DFT results

formula & theory & remark & result \\
\hline
glassy In$_2$O$_3$-WO$_3$-ZnO (24.8 mol% WO$_3$ and 20.2 mol% ZnO, balance In$_2$O$_3$) & r2SCAN+rVV10 & a learned potential made the glass; this method failed its lab check; its conductivities tend to be low & vibrational thermal conductivity at 100 K in the Allen–Feldman model 0.416 W/m-K; vibrational thermal conductivity at 150 K in the Allen–Feldman model 0.537 W/m-K; vibrational thermal conductivity at 200 K in the Allen–Feldman model 0.620 W/m-K; vibrational thermal conductivity at 250 K in the Allen–Feldman model 0.677 W/m-K; vibrational thermal conductivity at 400 K in the Allen–Feldman model 0.764 W/m-K; vibrational thermal conductivity at 500 K in the Allen–Feldman model 0.791 W/m-K \\
amorphous Zr53Hf40La7 oxynitride with 50% N & r2SCAN+rVV10 & a learned potential made the glass; this method failed its lab check; its conductivities tend to be low & vibrational thermal conductivity at 100 K in the Allen–Feldman model 0.426 W/m-K; vibrational thermal conductivity at 150 K in the Allen–Feldman model 0.589 W/m-K; vibrational thermal conductivity at 200 K in the Allen–Feldman model 0.710 W/m-K; vibrational thermal conductivity at 250 K in the Allen–Feldman model 0.797 W/m-K; vibrational thermal conductivity at 400 K in the Allen–Feldman model 0.935 W/m-K; vibrational thermal conductivity at 500 K in the Allen–Feldman model 0.977 W/m-K \\
glassy Si$_{0.46}$N$_{0.33}$H$_{0.21}$ (ρ = 2.543 g/cm³) & r2SCAN+rVV10 & a learned potential made the glass; this method failed its lab check; its conductivities tend to be low & vibrational thermal conductivity at 100 K in the Allen–Feldman model 0.405 W/m-K; vibrational thermal conductivity at 150 K in the Allen–Feldman model 0.601 W/m-K; vibrational thermal conductivity at 200 K in the Allen–Feldman model 0.740 W/m-K; vibrational thermal conductivity at 250 K in the Allen–Feldman model 0.839 W/m-K; vibrational thermal conductivity at 400 K in the Allen–Feldman model 1.01 W/m-K; vibrational thermal conductivity at 500 K in the Allen–Feldman model 1.06 W/m-K \\
glassy Al$_2$O$_3$-MgO-SiO$_2$ (43.9 mol% Al$_2$O$_3$ and 11.5 mol% SiO$_2$, balance MgO) & r2SCAN+rVV10 & a learned potential made the glass; this method failed its lab check; its conductivities tend to be low & vibrational thermal conductivity at 600 K in the Allen–Feldman model 1.73 W/m-K \\
glassy Te$_{60}$Ge$_{32}$Se$_8$ & r2SCAN+rVV10 & a learned potential made the glass; this method failed its lab check; its conductivities tend to be low & vibrational thermal conductivity at 600 K in the Allen–Feldman model 0.134 W/m-K \\
glassy TiO$_2$-ZrO$_2$ (44 mol% ZrO$_2$, balance TiO$_2$) & r2SCAN+rVV10 & a learned potential made the glass; this method failed its lab check; its conductivities tend to be low & vibrational thermal conductivity at 100 K in the Allen–Feldman model 0.508 W/m-K; vibrational thermal conductivity at 150 K in the Allen–Feldman model 0.754 W/m-K; vibrational thermal conductivity at 200 K in the Allen–Feldman model 0.934 W/m-K; vibrational thermal conductivity at 250 K in the Allen–Feldman model 1.06 W/m-K; vibrational thermal conductivity at 400 K in the Allen–Feldman model 1.26 W/m-K; vibrational thermal conductivity at 500 K in the Allen–Feldman model 1.32 W/m-K \\
glassy SiO$_2$-CaO-La$_2$O$_3$ (37 mol% CaO and 5.8 mol% La$_2$O$_3$, balance SiO$_2$) & r2SCAN+rVV10 & a learned potential made the glass; this method failed its lab check; its conductivities tend to be low & vibrational thermal conductivity at 600 K in the Allen–Feldman model 0.898 W/m-K \\
glassy S$_{38}$Ge$_{32}$Te$_{18}$Se$_{12}$ & r2SCAN+rVV10 & a learned potential made the glass; this method failed its lab check; its conductivities tend to be low & vibrational thermal conductivity at 100 K in the Allen–Feldman model 0.128 W/m-K; vibrational thermal conductivity at 150 K in the Allen–Feldman model 0.139 W/m-K; vibrational thermal conductivity at 200 K in the Allen–Feldman model 0.145 W/m-K; vibrational thermal conductivity at 250 K in the Allen–Feldman model 0.148 W/m-K; vibrational thermal conductivity at 400 K in the Allen–Feldman model 0.152 W/m-K; vibrational thermal conductivity at 500 K in the Allen–Feldman model 0.153 W/m-K \\
glassy Se$_{65}$Ge$_{18}$Sb$_{17}$ & r2SCAN+rVV10 & a learned potential made the glass; this method failed its lab check; its conductivities tend to be low & vibrational thermal conductivity at 100 K in the Allen–Feldman model 0.133 W/m-K; vibrational thermal conductivity at 150 K in the Allen–Feldman model 0.141 W/m-K; vibrational thermal conductivity at 200 K in the Allen–Feldman model 0.144 W/m-K; vibrational thermal conductivity at 250 K in the Allen–Feldman model 0.146 W/m-K; vibrational thermal conductivity at 400 K in the Allen–Feldman model 0.148 W/m-K; vibrational thermal conductivity at 500 K in the Allen–Feldman model 0.149 W/m-K \\
glassy S$_{85}$In$_{10}$Ge$_5$ & r2SCAN+rVV10 & a learned potential made the glass; this method failed its lab check; its conductivities tend to be low & vibrational thermal conductivity at 100 K in the Allen–Feldman model 0.149 W/m-K; vibrational thermal conductivity at 150 K in the Allen–Feldman model 0.160 W/m-K; vibrational thermal conductivity at 200 K in the Allen–Feldman model 0.166 W/m-K; vibrational thermal conductivity at 250 K in the Allen–Feldman model 0.168 W/m-K; vibrational thermal conductivity at 400 K in the Allen–Feldman model 0.172 W/m-K; vibrational thermal conductivity at 500 K in the Allen–Feldman model 0.173 W/m-K \\
glassy BaO-doped SiO$_2$ (9 mol% BaO) & r2SCAN+rVV10 & a learned potential made the glass; this method failed its lab check; its conductivities tend to be low & vibrational thermal conductivity at 100 K in the Allen–Feldman model 0.414 W/m-K; vibrational thermal conductivity at 150 K in the Allen–Feldman model 0.575 W/m-K; vibrational thermal conductivity at 200 K in the Allen–Feldman model 0.689 W/m-K; vibrational thermal conductivity at 250 K in the Allen–Feldman model 0.772 W/m-K; vibrational thermal conductivity at 400 K in the Allen–Feldman model 0.923 W/m-K; vibrational thermal conductivity at 500 K in the Allen–Feldman model 0.978 W/m-K \\
glassy Y$_2$O$_3$-doped TiO$_2$ (22 mol% Y$_2$O$_3$) & r2SCAN+rVV10 & a learned potential made the glass; this method failed its lab check; its conductivities tend to be low & vibrational thermal conductivity at 100 K in the Allen–Feldman model 0.493 W/m-K; vibrational thermal conductivity at 150 K in the Allen–Feldman model 0.712 W/m-K; vibrational thermal conductivity at 200 K in the Allen–Feldman model 0.870 W/m-K; vibrational thermal conductivity at 250 K in the Allen–Feldman model 0.982 W/m-K; vibrational thermal conductivity at 400 K in the Allen–Feldman model 1.16 W/m-K; vibrational thermal conductivity at 500 K in the Allen–Feldman model 1.22 W/m-K \\
glassy SnO$_2$-Al$_2$O$_3$-ZnO (25 mol% ZnO and 13.6 mol% Al$_2$O$_3$, balance SnO$_2$) & r2SCAN+rVV10 & a learned potential made the glass; this method failed its lab check; its conductivities tend to be low & vibrational thermal conductivity at 600 K in the Allen–Feldman model 0.951 W/m-K \\
glassy Si$_{0.7}$B$_{0.13}$C$_{0.17}$ (ρ = 2.314 g/cm³) & r2SCAN+rVV10 & a learned potential made the glass; this method failed its lab check; its conductivities tend to be low & vibrational thermal conductivity at 600 K in the Allen–Feldman model 0.840 W/m-K \\
glassy In$_{0.42}$Zn$_{0.33}$Sn$_{0.25}$O$_{1.46}$ & r2SCAN+rVV10 & a learned potential made the glass; this method failed its lab check; its conductivities tend to be low & vibrational thermal conductivity at 100 K in the Allen–Feldman model 0.457 W/m-K; vibrational thermal conductivity at 150 K in the Allen–Feldman model 0.598 W/m-K; vibrational thermal conductivity at 200 K in the Allen–Feldman model 0.694 W/m-K; vibrational thermal conductivity at 250 K in the Allen–Feldman model 0.759 W/m-K; vibrational thermal conductivity at 400 K in the Allen–Feldman model 0.857 W/m-K; vibrational thermal conductivity at 500 K in the Allen–Feldman model 0.886 W/m-K \\
glassy SnO$_2$-ZrO$_2$ (29 mol% ZrO$_2$, balance SnO$_2$) & r2SCAN+rVV10 & a learned potential made the glass; this method failed its lab check; its conductivities tend to be low & vibrational thermal conductivity at 600 K in the Allen–Feldman model 1.02 W/m-K \\
glassy Se$_{72}$Ge$_{15}$In$_{13}$ & r2SCAN+rVV10 & a learned potential made the glass; this method failed its lab check; its conductivities tend to be low & vibrational thermal conductivity at 600 K in the Allen–Feldman model 0.145 W/m-K \\
glassy HfO$_2$-Al$_2$O$_3$-ZrO$_2$-SiO$_2$ (15.6 mol% ZrO$_2$, 11.1 mol% Al$_2$O$_3$ and 6.7 mol% SiO$_2$, balance HfO$_2$) & r2SCAN+rVV10 & a learned potential made the glass; this method failed its lab check; its conductivities tend to be low & vibrational thermal conductivity at 600 K in the Allen–Feldman model 0.984 W/m-K \\
glassy Al$_2$O$_3$-SiO$_2$ (42.5 mol% SiO$_2$, balance Al$_2$O$_3$) & r2SCAN+rVV10 & a learned potential made the glass; this method failed its lab check; its conductivities tend to be low & vibrational thermal conductivity at 600 K in the Allen–Feldman model 1.52 W/m-K \\
glassy Zn$_{0.79}$Ga$_{0.13}$In$_{0.08}$O$_{1.105}$ & r2SCAN+rVV10 & a learned potential made the glass; this method failed its lab check; its conductivities tend to be low & vibrational thermal conductivity at 100 K in the Allen–Feldman model 0.468 W/m-K; vibrational thermal conductivity at 150 K in the Allen–Feldman model 0.591 W/m-K; vibrational thermal conductivity at 200 K in the Allen–Feldman model 0.671 W/m-K; vibrational thermal conductivity at 250 K in the Allen–Feldman model 0.724 W/m-K; vibrational thermal conductivity at 400 K in the Allen–Feldman model 0.803 W/m-K; vibrational thermal conductivity at 500 K in the Allen–Feldman model 0.826 W/m-K \\
glassy TiO$_2$-HfO$_2$-BaO (19 mol% HfO$_2$ and 7 mol% BaO, balance TiO$_2$) & r2SCAN+rVV10 & a learned potential made the glass; this method failed its lab check; its conductivities tend to be low & vibrational thermal conductivity at 600 K in the Allen–Feldman model 1.16 W/m-K \\
amorphous In81Zn12Al7 oxide & r2SCAN+rVV10 & a learned potential made the glass; this method failed its lab check; its conductivities tend to be low & vibrational thermal conductivity at 600 K in the Allen–Feldman model 0.878 W/m-K \\
amorphous aluminum hafnium oxynitride (Al0.57Hf0.43O1.59N0.084) & r2SCAN+rVV10 & a learned potential made the glass; this method failed its lab check; its conductivities tend to be low & vibrational thermal conductivity at 100 K in the Allen–Feldman model 0.360 W/m-K; vibrational thermal conductivity at 150 K in the Allen–Feldman model 0.543 W/m-K; vibrational thermal conductivity at 200 K in the Allen–Feldman model 0.694 W/m-K; vibrational thermal conductivity at 250 K in the Allen–Feldman model 0.810 W/m-K; vibrational thermal conductivity at 400 K in the Allen–Feldman model 1.01 W/m-K; vibrational thermal conductivity at 500 K in the Allen–Feldman model 1.07 W/m-K \\
amorphous Al95Sr5 oxide & r2SCAN+rVV10 & a learned potential made the glass; this method failed its lab check; its conductivities tend to be low & vibrational thermal conductivity at 100 K in the Allen–Feldman model 0.552 W/m-K; vibrational thermal conductivity at 150 K in the Allen–Feldman model 0.887 W/m-K; vibrational thermal conductivity at 200 K in the Allen–Feldman model 1.15 W/m-K; vibrational thermal conductivity at 250 K in the Allen–Feldman model 1.34 W/m-K; vibrational thermal conductivity at 400 K in the Allen–Feldman model 1.66 W/m-K; vibrational thermal conductivity at 500 K in the Allen–Feldman model 1.77 W/m-K \\